Simulation summary

1. isolated Na⁰–As⁰ atom pair, unrestricted formalism, lowest electronic state obtained: scalar-relativistic Hartree-Fock (remark: unlike r2SCAN's) net unpaired electron count at an internuclear distance of 0.6 Å 2